First-principles data

Cu4CoSi2S7 [C2] was studied in MS1 (remark: not the ground state; doubtful: it includes the strain energy of another functional's geometry), where its formation energy per atom equals -0.45 eV/atom. the TiHf2NbC4 (11-20) surface [No. 160] (6.4 Å thick film) was studied in HSEsol, where its calculated band gap Eg equals 0.00 eV. Within r²SCAN, the (11-20) surface of YCo2Zn [R3m] (6.0 Å film) (remark: doubtful: it includes the strain energy of another functional's geometry) is found to have a surface energy σ of 1.74 J m⁻². Within PBEsol, Ga substituting for Zn in CsRb3Zn2Sn2 [Pm] (1 in 8) (remark: doubtful: the moment doesn't fit the electron count, so bands are partly filled on this k-mesh) is found to have a M_tot per cell of 0.750 μ_B and a maximum atom-resolved spin moment of 0.082 μ_B. Within optB88-vdW, Nb3Ru [P4/mmm] is found to have a density of electronic states g(E) within roughly 0.4 eV on either side of the Fermi level of 0.652 states/eV per atom. Within TM, the IrPTe (010) surface [No. 31] (9.8 Å thick film) is found to have a calculated band gap Eg of 0.00 eV. MgZr2Mo [No. 123] was studied in vdW-DF-cx, where its density of electronic states g(E) within roughly 0.2 eV on either side of the Fermi level equals 0.972 states/eV per atom and its average band velocity magnitude at EF equals 3.172 10⁵ m/s. the Ga2SeTe2 (010) surface [No. 9] (10.5 Å thick film) was studied in PET-MAD-S 1.6 (machine-learned potential), where its surface energy σ equals 0.50 J m⁻².